Simulation summary

Formula, Symmetry, Functional, Remark, Result
tetragonal Co3 Ni2 Pt1, P4/mmm, PET-OMat-S (machine-learned potential), -, shear modulus (Hill average) 99.73 GPa; Young's modulus (Hill average) 248.2 GPa; elastic constant C11 344.5 GPa; elastic constant C12 55.85 GPa; elastic constant C13 115.2 GPa; elastic constant C33 210.9 GPa
tetragonal C2 Fe2 La1, I4/mmm, MACE-MPA-0 (machine-learned potential), -, shear modulus (Hill average) 56.52 GPa; Young's modulus (Hill average) 150.0 GPa; elastic constant C11 277.0 GPa; elastic constant C12 53.01 GPa; elastic constant C13 112.0 GPa; elastic constant C33 195.0 GPa
Y2S2Se, Immm, DFT-PBEsol, -, shear modulus (Hill average) 26.14 GPa; Young's modulus (Hill average) 67.55 GPa; Poisson's ratio (Hill average) 0.292; longitudinal speed of sound in a polycrystal 4.719 km/s; transverse speed of sound in a polycrystal 2.558 km/s
cubic Cd1 Mg2 Nd1, Fm-3m, DFT-HSE06, -, shear modulus (Hill average) 24.11 GPa; Young's modulus (Hill average) 66.30 GPa; elastic constant C11 109.0 GPa; elastic constant C12 77.95 GPa; elastic constant C44 32.41 GPa; highest zone-centre vibration of the computed cell 211.7 cm⁻¹
tetragonal Ba1 C2 Ru2, I4/mmm, PET-OMat-S (machine-learned potential), -, shear modulus (Hill average) 45.23 GPa; Young's modulus (Hill average) 118.8 GPa; elastic constant C11 219.9 GPa; elastic constant C12 123.9 GPa; elastic constant C13 39.17 GPa; elastic constant C33 155.3 GPa
orthorhombic ordered In0.5Al0.5Sb, Pmm2, PET-OMAD-S (machine-learned potential), -, shear modulus (Hill average) 23.19 GPa; Young's modulus (Hill average) 59.51 GPa; Poisson's ratio (Hill average) 0.283; Vickers hardness (empirical estimate) 3.501 GPa; longitudinal speed of sound in a polycrystal 3.901 km/s; transverse speed of sound in a polycrystal 2.144 km/s
orthorhombic Ga2 Ge1 O4, Ama2, MACE-MPA-0 (machine-learned potential), -, shear modulus (Hill average) 19.81 GPa; Young's modulus (Hill average) 51.80 GPa; Poisson's ratio (Hill average) 0.307; longitudinal speed of sound in a polycrystal 4.102 km/s; transverse speed of sound in a polycrystal 2.163 km/s; elastic Debye temperature 289.0 K
rhombohedral As2 B4 In1 P3, R3m, MACE-MPA-0 (machine-learned potential), doubtful: it relaxed to a cell whose proportions differ from the given one's by over 8%, shear modulus (Hill average) 35.83 GPa; Young's modulus (Hill average) 97.40 GPa; elastic constant C11 202.0 GPa; elastic constant C12 77.71 GPa; elastic constant C13 93.97 GPa; elastic constant C33 125.7 GPa